DFT results

clean Si(111)-2×2 with adatoms, band of the antisymmetric Si-H stretch of SiH3 bonded to Si (4 modes per cell) at the reacting site after the step Si2H6(g) → SiH3* + SiH3* (at an adatom and the nearest rest atom (bare Si and bare Si)), supercell cross-section 1.5 nm² by PBEsol (remark: not checked against measurements; the product may have lower forms; rough, from few k-points) -> I_IR per cell (in-plane, x + y) 390 km/mol
amorphous SiO2 with a surface OH density of 4.1 nm⁻², band of the skeletal bend at CH bonded to two C and Hf (mixed with the bend of CH bonded to two C and Hf; skeletal bend at Hf bonded to five C, N and two O; 2 modes per cell) at the reacting site after the step O-H* + O-Hf(C5H5)(NMe2)2* → (O)2Hf(C5H5)(NMe2)* + HNMe2 (earlier: HfCp(NMe2)3 binds at O-H and loses NMe2 as HNMe2), supercell cross-section 1.5 nm² by rev-vdW-DF2 (remark: not checked against measurements; one small patch, and a learned potential made the glass; the product may have lower forms) -> out-of-plane IR intensity per cell 0.3 km/mol